Computed values

compound & space group & system & functional & remark & result \\
\hline
PtAl2 & I4/mcm & (100) surface, 9.1 Å film & PBE & - & mean distance to the nearest neighbour 2.575 Å; distance between the film's outermost nuclei 7.622 Å; shortest distance between two atoms 2.548 Å \\
In2YAlN4 & P3m1 & neutral v_Al defect, biaxial ε_∥ = +1.5%, (0001) plane in the ordered lattice's basis, cell size 32 atoms & PBE & doubtful: the moment doesn't fit the electron count, so bands are partly filled on this k-mesh & calculated widest gap near the Fermi level 0.595 eV; calculated gap between filled and empty levels 0.000 eV \\